Simulation summary

Crystal & Symmetry & Case & Functional & Remark & Surface energy [J/m2] \\
\hline
AuPd$_8$Sn$_6$ & R-3 & (11-20) surface plane, 7.8-Å-thick slab & HSE12s & doubtful: it includes the strain energy of another functional's geometry & 1.12 \\
Nb4GeC2Sb & P-6m2 & (11-20) surface, 6.5 Å film & vdW-DF2 & doubtful: it includes the strain energy of another functional's geometry & 1.55 \\
SrMgGe3 & Cmcm & (001) surface, 4.0 Å film & HSE & doubtful: it includes the strain energy of another functional's geometry & 0.69 \\
PdRu$_4$Si$_5$ & P4/mmm & (110) surface plane, 8.3-Å-thick slab & DFT-LDA & doubtful: it includes the strain energy of another functional's geometry & 1.72 \\
IrNb$_5$Rh$_4$ & P4/mmm & (110) surface plane, 4.0-Å-thick slab & r²SCAN & - & 2.56 \\
Mo$_2$Pd$_6$Pt & C2/m & (100) surface plane, 11.0-Å-thick slab & WC & doubtful: it includes the strain energy of another functional's geometry & 2.10 \\
SeZr$_3$ & I-4 & (100) surface plane, 11.0-Å-thick slab & PET-OMat-S (machine-learned potential) & - & 1.34 \\
BaBi2O6 & P-31m & (11-20) surface, 11.2 Å film & DFT-LDA & doubtful: it includes the strain energy of another functional's geometry & 1.06 \\